DFT results

Re–Tl pair (neutral atoms, isolated), lowest electronic state identified by scalar-relativistic r2SCAN → E_HOMO at R = 1 Å -5.17 eV, E_HOMO at R = 1.1 Å -4.92 eV, E_HOMO at R = 1.2 Å -4.72 eV, E_HOMO at R = 1.3 Å -4.63 eV, E_HOMO at R = 1.4 Å -4.74 eV, E_HOMO at R = 1.5 Å -4.63 eV
hydrogen-passivated Si(100)-2×1 surface with one H bonded to each dimer Si atom, reaction Si-H* + GeBr4 → Si-GeBr3* + HBr (ligand exchange on a hydrogen-ended surface), in-plane supercell area of 1.18 nm² by HSE06-D3(BJ)//r2SCAN+rVV10 (remark: its k-points omit Γ, so the gap may be too wide) → lowest unoccupied orbital energy of the slab on the vacuum scale after the step, once any gaseous product has left -3.98 eV
an adlayer of NH2 on Al-terminated D023-ZrAl3(110), 1.47 nm² cell by rev-vdW-DF2 (remark: the surface itself rearranges; may be far too high, as forms that rebuild the surface were set aside) → eΦ at an adsorbate coverage of 12.2 per nm² 2.12 eV, mean atoms-in-molecules (Bader) net charge per adsorbate at 12.2 per square nanometre -0.90 e, eΦ at an adsorbate coverage of 14.3 per nm² 2.38 eV, mean atoms-in-molecules (Bader) net charge per adsorbate at 14.3 per square nanometre -0.87 e, eΦ at an adsorbate coverage of 16.3 per nm² 2.32 eV, mean atoms-in-molecules (Bader) net charge per adsorbate at 16.3 per square nanometre -0.85 e
a single Y adatom on bare β-Mo2N(001) by r2SCAN+rVV10 (remark: this method missed its lab check on metal adatoms; the slab's magnetism may be an artefact) → adatom binding energy relative to the free atom (negative = bound) -4.813 eV
cubic hafnium carbide (space group Fm-3m, #225), iridium impurity atoms dissolved, chemical potentials bounded by the elemental phases or spontaneous vacancy formation, competing compounds not considered by PBEsol on r2SCAN geometries (remark: the same calculation in r2SCAN missed its lab check) → equilibrium activation energy for diffusion by the Hf vacancy mechanism, relative to its most stable site (Hf-rich limit) 12.40 eV, Q (V_C mechanism, equilibrium, Hf-rich, from the most stable site) 3.57 eV, Q (V_Hf mechanism, equilibrium, C-rich, from the most stable site) 11.19 eV, equilibrium activation energy for diffusion by the C vacancy mechanism, relative to its most stable site (C-rich limit) 7.22 eV
AlN(0001), with three F for every four top Al atoms, ligand transfer F* + Hacac → acac* + HF, which hands acac to a top Al atom (originally bonded to 3 N and 3 F), 1.33 nm² cell by ωB97M-V//r2SCAN+rVV10 (remark: r2SCAN+rVV10 missed its lab check on barriers; a bond has opened before the start, over an unknown barrier; other bonds change too; the barrier may be largely the molecule's release from another site; the polar slab has an unscreened field; the product has a lower form) → E_a,overall (largest rise from any state to a later one, incl. desorption) 1.82 eV
uncovered Ag(111) surface, etch step ClF3(g) → ClF2 (on 3 Ag) + F (on 3 Ag) (ClF3 breaking its Cl-F bond), surface area of 1.15 nm² per cell by r2SCAN+rVV10 → ZPE correction to the reaction energy (separated reactants → product) -0.03 eV
the reaction Al(N(CH3)2)2Cl* → Al(N(CH3)2)2* + Cl* on Al/Cu-terminated η2-CuAl(001) (axes b < c < a) by harmonic transition-state theory on RPBE//rev-vdW-DF2 → decadic logarithm of the forward rate coefficient in s⁻¹ at 200 °C 3.7, decadic logarithm of the forward rate coefficient in s⁻¹ at 300 °C 5.4, decadic logarithm of the forward rate coefficient in s⁻¹ at 400 °C 6.6, log10 k_b (s⁻¹ per site, unit coverages) at 300 °C 5.6, log10 of the fraction of gas-phase collisions with the surface that lead to reaction at 300 °C -1.4